sinoite (Si2N2O), vanadium on the silicon site, charge -2, spin 3/2, about C1 symmetry, nucleus: V with 1 O at 1.92 Å and 3 N at 2.04 to 2.05 Å, part of the defect and with the most spin / PBEsol on HSE06 geometries / local spin population from Voronoi analysis 2.474 electrons
the reaction HI* → H* + I* on Ni/Si-terminated NiSi(111) precovered with 6.0 I per nm², 1.16 nm² cell / harmonic transition-state theory on optB88-vdW//rev-vdW-DF2 (remark: the same calculation in rev-vdW-DF2 missed its lab check on clean surfaces' barriers; the surface itself rearranges; the layer rearranges into a higher form than its reference, and a lower one may exist) / log10(k_rev/s⁻¹) at 300 °C, per site at unit coverages 4.3
amorphous In-Ga mixed oxide with a molar In-to-Ga ratio of 1:1, O atom (bonded to 1 In and 2 Ga; 3.51 Å from the defect) at interstitial H (charge +1; as a hydroxyl; nearest metals In at 2.7 Å, In at 2.7 Å, In at 2.8 Å, Ga at 3.0 Å and Ga at 3.4 Å) / r2SCAN (remark: not checked against measurements; a learned potential made the glass; without the cell's charged background, about 0.2 eV higher per unit of positive charge; with the core hole its sign may differ) / initial-state O 1s binding energy relative to the average for oxygen in the defect-free film 0.95 eV / initial-state chemical shift of the O 1s XPS binding energy from the same atom's defect-free value 0.30 eV
ScAl7N8 [Cm], interstitial Si, an ordered alloy, with the pure elements as reservoirs / HSE06 (remark: a lower state may be missing; not checked against measurements) / defect formation energy E^f for a mid-gap Fermi level 5.50 eV / thermodynamically stable charge state at E_F = E_VBM + E_g/2 2 e / defect formation energy of the +2 charge state for E_F at the valence band edge 0.15 eV / defect formation energy of the 0 charge state for E_F at the valence band edge 7.54 eV
amorphous SiO2 with 4.1 OH per nm², band of the scissor of CH2 bonded to C and N (mixed with the antisymmetric deformation of CH3 bonded to C; antisymmetric deformation of CH3 bonded to N; one mode per cell) at the reacting site before the step (O)2Hf(NEtMe)2* + H2O → (O)2Hf(NEtMe)(OH)* + HNEtMe (earlier: Hf(NEtMe)4 binds at O-H and loses NEtMe as HNEtMe, then the grafted group loses NEtMe as HNEtMe to another O-H), 1.5 nm² cell / r²SCAN+rVV10 (remark: not checked against measurements; one small patch, and a learned potential made the glass) / surface-normal component of the infrared intensity per cell 0.2 km/mol
GaN(10-10), with one NH2 on each top Ga and one H on each top N, reaction N-GaMe2* + N → N-GaMe(CH2)* + NH (hydrogen abstraction by a radical; following N-H* + GaMe3 → N-GaMe2* + CH4; the grafted Ga is bonded to one N and one NH2 of the surface), 0.99 nm² cell / RPBE//r²SCAN+rVV10 (remark: not checked against measurements) / energy barrier relative to the adsorbed reactants 0.67 eV / transition-state energy relative to the separated reactants 0.70 eV / back-reaction barrier from the surface-bound products 0.10 eV / overall barrier height including desorption, max(E_j − E_i) over all states i and later states j 0.70 eV
HfZrO4 [Pc], vacancy–yttrium complex (V_O–Y_Zr), polar orthorhombic phase, Hf and Zr in alternate (001) planes, charge 0, spin 1/2, on the O site with 1 Hf and 2 Zr at a mean 2.11 Å, about C1 symmetry, nucleus: Zr with 6 O at 2.01 to 2.25 Å, 3.59 Å from the atom with the most spin / DD-PBE0 on HSE06 geometries (remark: the isotropic part lacks core polarization) / anisotropic component (A∥ − A_iso)/2 of the ⁹¹Zr hyperfine tensor -10.5 MHz
free pair of neutral rhenium and osmium atoms, lowest-lying state found, classical elastic scattering, repulsive part of the interaction, vs. relative kinetic energy / scalar-relativistic CCSD(T) (remark: not checked against measurements; less sure, as one determinant describes the pair poorly) / momentum transfer cross-section σ_mt at a collision energy of 100 eV 5.12 Å²
glassy In2O3, In atom (bonded to 6 O; to 5 O without the defect; 2.83 Å from the defect) at interstitial H (charge -1; as a hydroxyl; nearest metals In at 2.5 Å, In at 2.6 Å, In at 2.8 Å, In at 2.8 Å and In at 3.0 Å) / r2SCAN (remark: not checked against measurements; a learned potential made the glass; it may ionize in a larger cell; metals trap two of the electrons, and in HSE06 such forms are almost never as stable as charge +1; includes a lasting rearrangement of the glass; without the cell's charged background, about 0.2 eV higher per unit of positive charge; with the core hole its sign may differ) / initial-state In 1s binding energy relative to the average for indium in the defect-free film 0.08 eV / initial-state chemical shift of the In 1s XPS binding energy from the same atom's defect-free value 0.13 eV
theta-Al2O3 [C2/m], vacancy–silicon complex (V_O–Si_Al), charge -1, at a 3-fold site of O, C1 symmetry, atom: the defect's Si, with 3 O and 1 Al as neighbours / r2SCAN / largest wavenumber from the one-atom partial Hessian (rest of the lattice frozen) 510 cm⁻¹ / second-highest vibrational wavenumber from the single-atom partial Hessian (all other atoms frozen) 494 cm⁻¹ / Einstein wavenumber along the softest principal axis (all other atoms fixed) 402 cm⁻¹
bare Au(111) surface, ordered monolayer of the thiol C11H24OS (R-SH → RS* + ½ H2, R = 11-hydroxyundecyl), coverage 3.92 molecules nm⁻², 2 per surface cell / rev-vdW-DF2 (remark: this kind of calculation missed its lab check; without the metal adatoms that real thiolates bind; such tilts were far too large; without the herringbone reconstruction) / average angle between the molecular tails and the surface normal 48 degrees
breaking of the Sn-O bond in a cluster model of SnO2, Sn(OH)3-OSn(OH)3, by aqueous H2O2 along a pathway that preserves the latter's O-O bond, 3 additional explicit water molecules, 1 M etchant, pathway in which the metal first binds the incoming group / PBE0-D3(BJ)/SMD//B3LYP-D4 (remark: this method missed its lab check; in ωB97M-V/SMD it lies below a neighboring minimum, so is no barrier from that side; includes the metal's uptake of water; the metal may hold too few waters; forms with a further bridge, which can be much lower, were left out) / ΔG of TS2 vs. separated reactants (H transfer, 25 °C) -60.6 kJ/mol
La2Hf2O7 with an amorphous structure, reaction Hf-O + NH3 → Hf-NH2 + H-O of one molecule with one Hf-O bond, at a representative 2.02 Å Hf–O bond, with the attacked Hf coordinated by 6 O, and the leaving O by 2 Hf and 1 La at 104° and 138° to that bond / r²SCAN+rVV10 (remark: this method missed its lab check on reaction energies; a learned potential made the glass; other bonds change too; the search is unsure in glasses with a metal; the attacked bond doesn't fully break) / ΔE_r with respect to the isolated gas molecule and the empty glass host (exothermic if < 0) 1.77 eV
m-HfO2, rhodium on the hafnium site, +2 charge state, S = 3/2, symmetry close to C1 / DD-PBE0 on HSE06 geometries (remark: a lower, rearranged state exists) / total spin population on the Hf atoms -0.03 electrons / total spin population on the O atoms 1.90 electrons / total spin population on the Rh atoms 1.13 electrons
PbTiO3 (perovskite, 8 f.u. cell, 1 Zr in place of Ti), fully relaxed, P4mm, pseudocubic setting, a ≤ b ≤ c / PBEsol (remark: not checked against measurements; functionals give different forms of the perovskite cell) / unit cell parameter a 3.900 Å / unit cell parameter b 3.900 Å / lattice parameter c 4.224 Å / V/Z 64.25 Å3 / average cation–anion–cation bond angle between linked octahedra 166.1 degrees
beta-Si3N4, gadolinium on the silicon site, optimal growth conditions for doping, Gd at -3.13 eV and Si at -1.6 eV on a chemical-potential scale where the pure elements are 0 / r²SCAN with HSE06 band edges (remark: not converged with the cell's size; an unsure finite-size correction; the guest's 4f shell is frozen; not checked against measurements) / defect formation energy of the -3 charge state for E_F at the valence band edge 18.11 eV
amorphous In-Ga-Zn-O (In:Ga:Zn = 1:1:4), O atom (neighbours Ga at 1.84 Å (which has 3 O), Ga at 1.86 Å (4 O), Zn at 2.02 Å (4 O); 2.68 Å from the defect) at an O vacancy holding one H (charge 0; as H on metal; the missing O was bonded to 2 Ga and 2 Zn; nearest metals Ga at 1.8 Å, Zn at 1.8 Å, Zn at 2.5 Å, Ga at 2.6 Å and Zn at 3.3 Å) / LAK on r²SCAN geometries (remark: a learned potential made the glass; it may ionize in a larger cell; this form is never the stable one in HSE06) / atomic s spin population ρ_s in the PAW sphere 0.006 electrons / p component of the local spin magnetization in the PAW sphere 0.068 electrons
amorphous In-Ga-Zn-O (In:Ga:Zn = 3:1:2), O atom (neighbours In at 2.13 Å (which has 5 O), In at 2.17 Å (5 O), Zn at 2.20 Å (5 O), In at 2.22 Å (5 O)), melt-quench model no. 7, without defects, 1 eV smearing, energy calibration from the experimental ZnO peak position / LAK with a full core hole on r²SCAN geometries (remark: such values missed their lab check; a learned potential made the glass) / O K-edge onset energy (σ = 0.25 Mb) 530.67 eV / centre of gravity of the oxygen K-edge X-ray absorption spectrum over 528–548 eV 538.29 eV / O K-edge XAS peak position (1st of 3 peaks) 532.2 eV / E_peak (O K-edge XAS, 2nd of 3 peaks) 537.1 eV / hν at O K-edge XAS peak 3 of 3 540.3 eV
the aqueous cleavage of the Si-Br bond of Si(SiH3)3-Br (a cluster model of silicon after a halogen's etch) by HF2⁻, 6 further explicit waters, etchant at 1 mol/L, associative path / ωB97M-V/SMD//B3LYP-D4 (remark: this method missed its lab check) / ΔG‡ component at 25 °C from the electronic energy in vacuum -77.2 kJ/mol / continuum solvation contribution to ΔG‡ at 25 °C 39.3 kJ/mol / ZPE part of the Gibbs barrier (25 °C) 7.4 kJ/mol / thermal enthalpy term ΔH‡_therm of the Gibbs energy of activation at 25 °C 3.3 kJ/mol / activation entropy term −TΔS‡ at 25 °C 48.2 kJ/mol
elementary step Ni(CH2CHCH2)2* → Ni(CH2CHCH2)(CH2CCH2)* + H* on the Si termination of NiSi2(111) at 15.6 nm⁻² Ni precoverage, slab area 1.15 × 10⁻¹⁴ cm² per cell / optB88-vdW//rev-vdW-DF2 (remark: the same calculation in rev-vdW-DF2 missed its lab check on clean surfaces' barriers; it binds differently on the clean surface) / E_TS(covered) − E_TS(clean), both relative to the gas phase 0.17 eV
Pb-doped InP (F-43m, 6.1×10²⁰ cm⁻³, 3.12% of In sites substituted), periodically repeated neutral impurity, at the pure host's r2SCAN+rVV10 lattice constants, SOC not included / LAK on r²SCAN geometries (remark: not checked against measurements; its carriers are neither clearly free nor bound) / calculated gap between occupied and unoccupied bands of the doped supercell at the sampled k-points 0.075 eV
substitutional Ti on Al sites at the Σ3 (111)[1-10] STGB in CsCl-structured RuAl, solute coverage of 1.62 nm⁻² / r²SCAN + Landauer transport (remark: this method missed its lab check on pure metals' clean boundaries; the solute hardly binds there; the solute's site lies off the boundary plane; may not be converged) / solute contribution to the specific grain boundary resistance 0.010 fΩ m² / resistance-area product 1.52 fΩ m² / mean probability of electron backscattering at the interface 67.8 % / specific Landauer conductance (per unit area) 0.4472 ×10¹⁵ S/m²
Cl-dosed clean Cu(111), 9.1 Cl atoms/nm², one impact of a neutral 15 eV Ar atom, along the normal, straight-in line passing 0.84 Å from Cl (z = +1.6 Å) and 0.17 Å from Cu (z = −0.4 Å), z from the top, slab at 0 K / RPBE on r²SCAN geometries (remark: not checked against measurements; the adsorbed layer starts crowded, so much of this may come from its strain's release; a longer run might end differently; one trajectory, not a mean) / permanent energy change of the relaxed substrate and any sputtered or scattered species at rest, referenced to the unbombarded substrate and free projectile -1.81 eV
gold interstitial in amorphous SiO2, charge state 0, averaged over the lowest-energy site in each cell / r2SCAN (remark: a learned potential made the glass) / Au Bader charge 0.03 e / total magnetisation 1 μB
reduced-density amorphous InGaZnO4 (ρ = 5.53 g cm⁻³), In atom (bonded to 6 O; 3.89 Å from the defect) at an O vacancy with one H 2.7 Å away (charge -1; as H on metal; the missing O was bonded to 2 In and 1 Zn; the metals nearest to the vacant site are Zn at 1.7 Å, In at 1.7 Å, In at 2.3 Å, Zn at 3.2 Å and In at 3.3 Å) / r2SCAN (remark: not checked against measurements; a learned potential made the glass; metals trap two of the electrons, and in HSE06 such forms are almost never as stable as charge +1; without the cell's charged background, about 0.2 eV higher per unit of positive charge; with the core hole its sign may differ) / initial-state In 1s binding energy relative to the average for indium in the defect-free film -0.45 eV / initial-state chemical shift of the In 1s XPS binding energy from the same atom's defect-free value -0.05 eV
acetic acid adsorbed on 4H-SiC(000-1), with one H on each top C atom, coverage 1.02 per nm², intact / r²SCAN+rVV10 (remark: not checked against measurements) / E_slab+ads − E_slab − E_ads,free -0.29 eV
cubic Y2O3 [Ia-3], vacancy–hafnium complex (V_O–Hf_Y), lowest formation energy configuration for each q / HSE06 (remark: not checked against measurements) / (0/−) defect level above the top of the valence band 5.36 eV / pressure coefficient of the (0/-1) transition level relative to the valence band maximum 29 meV/GPa / pressure coefficient of E_C − ε(0/-1) 0 meV/GPa
bare Ge(100), with buckled dimers (p(2×2)), I atom (bonded to Hf) of intact adsorbed HfI4, coverage 0.78 per nm² / HSE06 ΔSCF on r²SCAN+rVV10 geometries (remark: its lab check passed, but had no case like this; less sure, as electrons probably drifted into a level that the hole pulls down; a charge-transfer final state, so the main line may lie higher) / I 3d5/2 BE (vs. E_vac of the adsorbate-free surface, one-point calibration to experiment) 624.55 eV
(110) diamond surface with H coverage, neutral Al atom on C's site, slab model with a 1.07 nm² lateral cell / rev-vdW-DF2//r²SCAN+rVV10 (remark: r2SCAN+rVV10 missed its lab check) / ΔE_seg, 5th atomic layer → surface layer (< 0 if favourable) -3.51 eV / energy of segregation to atomic layer 3 from atomic layer 5 (negative values favor segregation) -0.37 eV / energy change on moving the substituent from the fifth atomic layer to the fourth (negative if favourable) -0.07 eV / segregation energy from the fifth atomic layer to the top atomic layer, with that site's H gone to the gas as ½ H2 (negative if favourable) -2.84 eV
H adatom on Cp-covered Rh(211) (1.7 Cp nm⁻²), slab area 1.78 × 10⁻¹⁴ cm² per cell / r²SCAN+rVV10//rev-vdW-DF2 (remark: the same calculation in rev-vdW-DF2 missed its lab check on clean surfaces; the search may have missed a lower arrangement of the layer; the slab's lower magnetic state isn't used) / formation energy relative to H2(g) -0.71 eV
single Bi adatom on bare CoSi2(111), ending in a Si-Co-Si trilayer / r²SCAN+rVV10 (remark: this method missed its lab check on barriers) / lowest hopping diffusion barrier 0.625 eV
the aqueous cleavage of the Ge-O bond of Ge(OH)3-OSiH3 (a cluster model of SiGe's oxide) by HF2⁻, no further explicit waters, etchant at 1 mol/L, associative path / LC-ωPBE-D3(BJ)/SMD//B3LYP-D4 (remark: this method missed its lab check; with so few waters the separated reactants lie too high, so the etchant seems too reactive) / ΔG(separated reactants → reactant complex) at 25 °C 1.9 kJ/mol / free energy of the Ge–F bond-forming transition state TS1 relative to the isolated reactants at 25 °C 12.6 kJ/mol / free energy of the adduct intermediate relative to the isolated reactants at 25 °C 2.9 kJ/mol / Gibbs free energy ΔG at 25 °C of the second transition state, in which the Ge–O bond breaks and H is transferred, referenced to infinitely separated reactants 31.7 kJ/mol / product-complex free energy at 25 °C, referenced to the free reactants -15.6 kJ/mol